compound; functional; remark; defect segregation energy with respect to bulk CuAl2 (negative = bound) [eV]
diffusion of the pair of substitutional P and a vacancy on Al sites along the Σ5 (310)[001] symmetric tilt grain boundary in θ-CuAl2; RPBE; not checked against measurements; -1.26